{"compound": "Ba3RuO5", "space_group": "P4/mmm", "method": "r2SCAN", "remark": "the magnetic order is undecided", "magnetic moment per atom [μB/atom]": 0.23}
{"compound": "AlPO₄", "space_group": "P4/m", "method": "r2SCAN", "magnetic moment per atom [μB/atom]": 0.00}
{"compound": "InMoO3", "space_group": "Pnma", "method": "r2SCAN+U", "magnetic moment per atom [μB/atom]": 0.00}
{"compound": "VSr₃Sb₃", "space_group": "Cmce", "method": "HSE06", "remark": "the magnetic order is undecided", "magnetic moment per atom [μB/atom]": 0.14}